DFT results

compound; symmetry; functional; bulk elastic modulus [GPa]
CsReCl6; R-3, rhombohedral; PET-OMat-S (machine-learned potential); 6
RbNaZn2P2; P4mm, tetragonal; PET-MAD-S 1.6 (machine-learned potential); 31
RbZnLuBr6; P312, trigonal; PET-OMAD-S (machine-learned potential); 15
TiNbGa2As2; P4mm, tetragonal; HSE; 126
Cs2BiOF5; I4mm, tetragonal; GGA-PBEsol; 11
Zn6SSe5; P3m1, trigonal; Stillinger-Weber (force field); 69
LaRu; P63/mmc; HSEsol; 98
In3P2As; Pmn21, orthorhombic; PET-OMAD-S (machine-learned potential); 61
TlClBr2; P1, triclinic; HSE06+D3(BJ); 15
Cu2ZnSiSe4; I-42m; PET-OMAD-S (machine-learned potential); 71
Be2ZnCdS4; Pc, monoclinic; SevenNet-0 (machine-learned potential); 69
KCu3SSe; P3m1, trigonal; HSE; 15